First-principles data

- LaCaBi (I4/mmm): SevenNet-0 (machine-learned potential) (remark: without LO-TO splitting) highest Γ-point phonon frequency 129 cm^-1
- Al2Ru (I4/mmm), uniaxial strain ε = +2% along [100]: GGA-PBE (remark: without LO-TO splitting) highest Γ-point phonon frequency 438 cm^-1
- Co5Ge2Ru3Si2 (Pmm2): PET-OMat-S (machine-learned potential) enthalpy of formation -0.14 eV/atom
- CSi (P3m1): GGA-PBE volumetric mass density 3.081 g/cm^3, average distance from each atom to its closest neighbor 1.833 Å, lattice constant a 3.092 Å, lattice constant c 10.44 Å, mean C-site bond distance (CN = 4) 1.868 Å [observed: CSi (hexagonal or cubic): density = 3.217 g/cm³]
- AlAs3Ga3Sb (P3m1), biaxial ε∥ = -1.2%, (10-10) plane: GGA-PBEsol lattice constant c 13.31 Å, volumetric mass density 5.056 g/cm^3, average distance from each atom to its closest neighbor 2.465 Å, minimum distance from Ga to its nearest neighbors 2.447 Å, maximum first-shell bond length around gallium 2.620 Å, strain perpendicular to the (10-10) plane 0.886 %
- AsTa (I4_1md), biaxial ε∥ = -1.5%, (001) plane: GGA-PBE average volume per atom 17.4 Å³ per atom
- FeLa2LiO6 (R-3), +2.4% (0001) biaxial strain, out-of-plane dimension fixed: r²SCAN directional harmonic mean hole mass ⟨1/mh*⟩⁻¹ 1.334 m_0, maximum spin magnetic moment on a single atom 2.588 μ_B, ΔE vs. the undeformed cell 10.28 meV per atom, average in-plane stress (σxx + σyy)/2 (tensile > 0) 6.253 GPa
- Ge3O8Sn (Cmmm), uniaxial strain ε = -2.4% along [010]: GGA-PBEsol electron effective mass 0.20 m_0
- Ga3PAs2 (Imm2): revPBE average volume per atom 23.5 Å³ per atom
- SrCa2F6 (P-3m1): GGA-PBEsol electron effective mass 0.54 m_0
- GeHfO4 (P-42_1m), lattice fixed to that of HfTiO4: HSE06+D3(BJ) theoretical smallest valence-to-conduction band gap at the same k-point 3.981 eV
- B20 MnSi (P213): SCAN density of states N(E) averaged over approximately EF ± 0.2 eV 0.299 states/eV per atom, spin polarization ratio near the Fermi energy -33.21 %, maximum spin magnetic moment on a single atom 2.253 μ_B [observed: ordered moment = 0.4 μB (B20, for Mn, approximate, low-temperature helical phase)]